r2SCAN meta-GGA run on tetragonal BaCu2GeS4 [I-42m, No. 121] finished: E_form = -0.91 eV per atom
r2SCAN+rVV10 run on triclinic GaSSe [P1, No. 1] finished: energy separation between the two highest valence bands = 0.65 eV
HSE06 hybrid DFT run on rhombohedral PbS6Sn2U [R3, No. 146] finished: calculated band gap = 1.27 eV
r2SCAN shifted to the HSE06 gap + spin-orbit coupling run on hexagonal MoSe6W2 [P-6m2, No. 187] finished: calculated energy difference ΔE (absorption onset minus band gap) = 0.28 eV, energy at which direct absorption first reaches 10 per micrometre = 2.17 eV, optical absorption coefficient for vertical transitions at a wavelength of 589 nm = 8.9 per μm, ideal solar conversion efficiency of a 0.5 micron thick PV cell without phonon-assisted absorption = 24.0 %